Computed values

Calculations on an In atom (neighbours O at 2.09, 2.09, 2.15, 2.17 and 2.19 Å; H at 1.92 Å; nearest metal In at 3.02 Å; 1.92 Å from the defect) at interstitial H (charge -1; as H on metal; nearest metals In at 1.9 Å, In at 1.9 Å, In at 2.4 Å, In at 3.1 Å and In at 3.2 Å) in amorphous In-Ga-O with In:Ga = 3:1 with HSE06 ΔSCF on r²SCAN geometries (remark: not checked against measurements; a learned potential made the glass; usually not the lowest form at this charge; without the cell's charged background, about 0.2 eV higher per unit of positive charge) yield an In 3d XPS binding energy shift vs. the mean over In atoms in the defect-free film of -0.66 eV.

Calculations on aqueous [Fe(C3H2O4)3]³⁻ (octahedral, sextet, ligand bound by 6 carboxyl O; ligand, in any protonation state: malonate) with ωB97M-V/SMD//B3LYP-D4 with no outer waters yield a lowest Fe–O(carboxyl) Wiberg bond index of 0.27 and a largest Wiberg bond index between Fe and a carboxyl O of the ligand of 0.28.

With r²SCAN, we obtain for amorphous MgAl2O4 with one added Mo atom (q = 0, mean over supercells) (remark: a learned potential made the glass) a QTAIM charge of Mo at the start of migration of 0.08 e, a total magnetic moment in the initial state of migration of 2 Bohr magnetons, a nearest-neighbor distance of Mo in the initial state of migration of 2.08 Å and a lattice strain energy of the amorphous network before the migration jump of 4.04 eV.

Calculations on a Ga atom (bonded to 5 O; to 4 O without the defect; 2.79 Å from the defect) at an O vacancy holding one H (charge +1; as H on metal; the missing O was bonded to 3 Ga; nearest metals Ga at 1.6 Å, Ga at 2.8 Å, Ga at 3.0 Å, Ga at 3.1 Å and Ga at 3.3 Å) in amorphous Ga2O3 with r²SCAN (remark: such values missed their lab check; a learned potential made the glass) yield a ⁷¹Ga quadrupolar coupling constant C_Q of 22.2 MHz and an asymmetry η_Q of the quadrupole coupling tensor of 0.59.

With r²SCAN, we obtain for monoclinic Hf0.5Zr0.5O2 (P21/c) alloyed with Sn at 6.25% of the metal sites (film constrained in plane to the (111) net of the polar phase, biaxially strained by -2%, own lowest-energy orientation, alloy modeled by one Hf15Zr15Sn2O64 SQS) (remark: not checked against measurements; the monoclinic phase is strongly distorted) a mean static relative permittivity at constant strain of 21.0, a static out-of-plane κ at fixed strain, long axis ≈55° and twofold axis ≈55° from the film normal, normal within its acute angle of 20.1, a mean electronic dielectric constant of 4.66, a lowest principal static dielectric constant at constant strain of 15.3, an ε_2^S (static, ε_1^S ≤ ε_2^S ≤ ε_3^S, principal values) of 20.8 and a highest principal static k value at fixed strain of 26.9.

With RPBE//r²SCAN+rVV10, we obtain for the removal of one surface atom as GeBr4(g) on mixed H/Br-terminated Ge(110), made from the one-H-per-top-Ge-atom surface by replacing 4.4 H per nm² with Br (periodic surface cell, 1.36 nm² in area) (remark: not checked against measurements; an upper bound) a removal energy at the easiest site found, with any ligands taken from the surface of 2.82 eV.

Calculations on interstitial Fe in HfSiO4 [I41/amd] with HSE06 yield a d_min(Fe–O), q = +3 of 1.90 Å, a d_min(Fe–O), q = +2 of 1.97 Å, a d_min(Fe–O), q = +1 of 1.99 Å, a d_min(Fe–O), q = 0 of 2.01 Å, a d_min(Fe–O), q = -1 of 1.94 Å and a d_min(Fe–O), q = -2 of 1.95 Å.

With PBEsol ΔSCF on r²SCAN+rVV10 geometries, we obtain for a B atom (bonded to 3 C, and to O of the surface) of intact adsorbed BMe3 on monoclinic HfO2(-111) hydroxylated to 2.3 bridged and 2.3 terminal OH groups/nm² (adsorbed at a surface density of 0.76 × 10¹⁴ per cm²) (remark: not checked against measurements) a core-level B 1s binding-energy shift (relative to B bonded to 3 C in gaseous BMe3) of -2.40 eV.

Calculations on the aqueous cleavage of the Si-O bond of Si(CH3)(OH)2-OSiH3 (a cluster model of a low-k organosilicate) by H2O2 (keeping its O-O bond) (3 further explicit waters, etchant at 1 mol/L, associative path) with ωB97M-V/SMD//B3LYP-D4 (remark: this method missed its lab check; the change with temperature is unreliable) yield a Gibbs energy of activation at 80 °C taken as the largest increase from the reactants or any preceding minimum of 113.6 kJ/mol and a per-bond log10 TST rate (rate in s⁻¹) for 1 M etchant at T = 80 °C of -3.9.

With HSE06 (partly with r²SCAN force constants) + T-matrix and Boltzmann transport, we obtain for Ga on Si's site in beta-Si3N4 [P63/m] (neutral, 1 unpaired electron, 1e20 defects/cm³, averaged over directions) (remark: the same calculation in r2SCAN missed its lab check; leaves out scattering by the defect's spin or reorientation; may not be converged in the phonon mesh; this method makes the pure crystal's conductivity far too high) a lattice thermal conductivity at 300 K with defect scattering from the mass difference only of 127 W/(m K) and a phonon thermal conductivity at 300 K with defect-induced force-constant changes but no mass difference of 115 W/(m K).

Calculations on an unbroken C-O bond near the SiO2-on-4H-SiC(1-100) interface (0.4 Å into the amorphous SiO2 from interface 1, total charge 0, reaction: C-O + H2O → C-OH + H-O) with HISS + transition-state theory with a kT/h prefactor (remark: one path at one site in one model; may include a change elsewhere in the stack; more than one step, with one saddle converged; the reactants have a lower arrangement; not checked against measurements) yield a log10 k_f (k_f in s⁻¹, ZPE-corrected) at 125 °C of -15.2 and a log10 k_f (k_f in s⁻¹, ZPE-corrected) at 400 °C of -3.5.

Calculations on a freestanding (110) thin film (t = 0.83 nm) of osmium monosilicide [Pm-3m] (4-atomic-layer-thick film) with r²SCAN yield a geometry-optimised interlayer separation (layers 1 and 2 from the top) of 2.061 Å, a geometry-optimised interlayer separation (layers 2 and 3 from the top) of 2.061 Å and a geometry-optimised interlayer separation (layers 3 and 4 from the top) of 2.061 Å.

With DD-PBE0, we obtain for F-doped amorphous Ga-Zn-O (one F_O, Ga:Zn = 5:1) (average over sites) (remark: a learned potential made the glass; not checked against measurements) an E_CBM - E(+1/-1) of 0.46 eV.

With RPBE on rescaled r²SCAN geometries, we obtain for the Mn-F pair (Mn on Co's site and F off-centre on a vacant Co site) in Co [Fm-3m] (108-site supercell, 4.25 Å apart, on lattice sites 3.51 Å apart, sharing no host neighbours, F beside 4 Co) (remark: the same calculation in r2SCAN missed its lab check on indium's pairs in Cu and Ag; may include binding to the vacancy beside F) a binding energy of the complex (positive if association is favoured) of -0.026 eV.

Calculations on C2H4 on a free-standing WSe2 monolayer (non-dissociative adsorption, θ = 0.66 nm⁻²) with ωB97M-V//r²SCAN+rVV10 (remark: not checked against measurements) yield an energy of adsorption, negative when adsorption is favorable of -0.23 eV.

With r²SCAN + Kubo-Greenwood on PBEsol geometries, we obtain for oxygen atoms inserted at random interstitial positions in vanadium disilicide [P6_222] (defect-to-lattice-site ratio 5.8:100, initial spin moments aligned parallel, no thermal displacements, directional average) (remark: not checked against measurements; the host has few or slow carriers, so it may be off severalfold; some moments ended antiparallel, which may not be the lowest order; the interstitials may not be on their most stable site; another site could change it twofold or more; not fully relaxed; this functional tends to overestimate metals' moments) a ρ_0↑ (↑ = spin parallel to the starting moments) of 510 micro-ohm cm and a residual electrical resistivity of the down-spin subband alone (initial moments taken as spin up) of 450 micro-ohm cm.

Calculations on the gas-phase reaction of RhCl3 with CH3CH2I giving the oxidative-addition product Rh(C2H5)Cl3I with r²SCAN-D4//ωB97X-D3(BJ) (remark: the same calculation in ωB97M-V missed its lab check on activation energies; a ground state's spin is unsure; backside and radical paths weren't searched) yield a 298 K activation enthalpy for the triplet channel measured from the separated-reactant asymptote of -27.3 kJ/mol.

With RPBE//r²SCAN+rVV10, we obtain for the reaction Mn* + Cl* + C2H6(g) → Mn(C2H5)* + HCl(g) at a top Mn atom (originally bonded to 5 Cl) on (10-14) MnCl2 surface (periodic surface cell, 1.58 nm² in area) (remark: not checked against measurements) a ΔE_uptake of the ligand of 2.72 eV.

Calculations on gaseous W(CO)2(NO) (name: dicarbonyl(nitrosyl)tungsten) with G0W0@ωB97X-D3(BJ)//ωB97X-D3(BJ) (remark: not checked against measurements) yield an ionisation energy of occupied level 7, counted from the highest, degenerate levels grouped of 15.2 eV, an ionisation energy of occupied level 8, counted from the highest, degenerate levels grouped of 15.6 eV, an ionisation energy of occupied level 9, counted from the highest, degenerate levels grouped of 16.3 eV, an ionisation energy of occupied level 10, counted from the highest, degenerate levels grouped of 18.2 eV, an ionisation energy of occupied level 11, counted from the highest, degenerate levels grouped of 18.6 eV and an ionisation energy of occupied level 12, counted from the highest, degenerate levels grouped of 21.1 eV.

With optB88-vdW//rev-vdW-DF2, we obtain for the reaction Ni(CH2CHCH2)(Cp)* → Ni(CH2CHCH2)* + (Cp)* on Al/Ni-terminated NiAl(110) precovered with 2.1 CH3CH(CH2)CH3 per nm² (slab area 0.94 × 10⁻¹⁴ cm² per cell) (remark: the same calculation in rev-vdW-DF2 missed its lab check on clean surfaces' barriers; DFT didn't follow the whole path) a barrier height from the adsorbed reactant to the transition state of 0.82 eV and a saddle-point energy with respect to the gaseous reactant of -0.06 eV.

Calculations on an In atom (bonded to 4 O and 1 H; to 5 O without the defect; 1.89 Å from the defect) at interstitial H (charge -1; as H on metal; nearest metals Zn at 1.6 Å, In at 1.9 Å, Ga at 3.4 Å, Zn at 3.5 Å and Zn at 3.5 Å) in amorphous InGaZnO_x (In/Ga/Zn molar ratio 2/1/2) with LAK on r²SCAN geometries (remark: such values missed their lab check, which had only other elements; a learned potential made the glass; usually not the lowest form at this charge) yield a ¹¹⁵In C_Q of -206 MHz.

With ωB97M-V/C-PCM//B3LYP-D4, we obtain for the Si-C bond of Si(OH)3-C6H5 cleaved by water in aqueous solution (a cluster model of an as-made or plasma-treated low-k film) (extra explicit H2O: 3, medium: pure water, mechanism: direct with no adduct) (remark: this method missed its lab check) a Gibbs energy of activation at 25 °C taken as the largest increase from the reactants or any preceding minimum of 171.4 kJ/mol and a per-bond log10 TST rate (rate in s⁻¹) in water alone at T = 25 °C of -17.2.

Calculations on the reaction Rh(CH2CHCH2)(CO)2* → Rh(CH2CHCH)(CO)2* + H* on Si-terminated MnP-type RhSi(011) (axes b < a < c) precovered with 12.6 Si per nm² (slab area 1.58 × 10⁻¹⁴ cm² per cell) with rev-vdW-DF2 (remark: this method missed its lab check on clean surfaces' barriers; an adsorbed state may be short-lived; the surface itself rearranges; the search may have missed a lower arrangement of the layer) yield a barrier height from the adsorbed reactant to the transition state of 1.23 eV.

With PBEsol on r²SCAN geometries, we obtain for Mn migration by the vacancy mechanism in W2C [P-31m] (on W's site, paired with a vacancy of W) a local magnetic moment on Mn in the most stable configuration of 2.04 Bohr magnetons.

Calculations on a 2-atom aluminum cluster supported on monolayer HfS2 in the 1T phase (most favorable adsorption geometry found, cluster unreacted with the surface) with r²SCAN+rVV10 (remark: this method missed its lab check) yield an E_b/n relative to isolated adatoms (positive = attractive) of -0.07 eV, a reaction energy for cluster(N) → cluster(N−1) + isolated adatom, all adsorbed of -0.14 eV, an E/atom above the bulk metal of 1.43 eV and an E_b/n relative to isolated gas-phase atoms (positive = bound) of 2.31 eV.

Calculations on an O atom (bonded to 1 In, 1 Ga and 1 Zn at 1.81 to 2.10 Å) in amorphous InGaZnO_x (In/Ga/Zn molar ratio 2/1/1) (pristine structure from quench run 8) with HSE06 on r²SCAN geometries (remark: such values missed their lab check; a learned potential made the glass) yield a ¹⁷O quadrupolar coupling constant C_Q of 5.42 MHz.

Calculations on oxygen vacancy (V_O) close to the interface between amorphous Al2O3 and amorphous InGaZnO4 (a-InGaZnO4 side of interface 2, d = 2.5 Å) with r²SCAN (remark: one site in one model; one charge is only metastable; the defect moves or rebonds away from this site; a lower state of another sort isn't counted; a nearby site is lower; a lower structure may be missing; the same calculation in HSE06 missed its lab check) yield a (+2/+1) charge transition level above the VBM of amorphous InGaZnO4 of 3.54 eV.

With r²SCAN, we obtain for AlSb:Be (F-43m, N_Be = 2.7×10²⁰ cm⁻³, 1.56% of Al sites) (periodic impurities in the neutral charge state, lattice vectors from r2SCAN+rVV10 before doping) (remark: not checked against measurements) an average relative change in lattice parameter for an unconstrained cell of -0.134 %, a ratio of linear lattice strain to dopant concentration, ε/N of -5.00 Å^3 and a computed lattice-strain contribution to the doping-induced band gap change of -0.006 eV.

Calculations on an O atom (bonded to 2 In and 1 Ga; 3.61 Å from the defect) at interstitial H (charge -1; as H on metal; nearest metals Zn at 1.8 Å, In at 1.8 Å, In at 2.7 Å, Zn at 3.3 Å and Zn at 3.3 Å) in amorphous InGaZnO_x (In/Ga/Zn molar ratio 3/2/1) with LAK on r²SCAN geometries (remark: such values missed their lab check; a learned potential made the glass; usually not the lowest form at this charge) yield a ¹⁷O quadrupolar coupling constant C_Q of 4.98 MHz.

With HISS, we obtain for interstitial O near the interface of ZrO2/SiO2 on Si(001) (0.2 Å into the amorphous SiO2 from interface 3, the second interface of SiO2 with ZrO2, bonded to 1 O + 2 Zr at charge 0, bonded to 2 Zr at charge -2) (remark: one site in one model; shallow levels aren't counted; the defect moves or rebonds away from this site; its depth differs with its charge) a single stable charge state over the full range of E_F in the Si gap of -2 e.

Calculations on a wurtzite AlN(0001) thin film sandwiched between RhAl(110) electrodes under short-circuit conditions (8 cation planes thick, CsCl-type RhAl strained to fit the film, abrupt single-domain model, polarized from bottom to top, with one N vacancy in the outermost layer at the bottom interface, one per 83 Å², neutral cell) with r²SCAN+rVV10 (remark: not checked against measurements; the electrode is strained by up to 6.4%; an electrode reconstructed) yield a ΔE_vac (ref. N2, 0 K, uncorrected) of 2.66 eV, a Bader electron transfer from the defect to the bottom electrode atoms of 1.63 and a defect-induced change in total Bader electron population of the top electrode's host atoms of 0.01.

Calculations on an O vacancy with 2 N in place of 2 O beside it near the interface of Al2O3 on Si(001) (d = 0.2 Å from interface 1 (upper Si(001)/a-Al2O3 interface) into amorphous Al2O3) with TASK (remark: one site in one model; one charge is only metastable; includes a wider rearrangement of the stack; its rebonding leaves an atom further out short of a bond; the same calculation in HSE06 missed its lab check) yield a thermodynamic transition level ε(-1/-2) relative to the Si valence band maximum of -0.23 eV.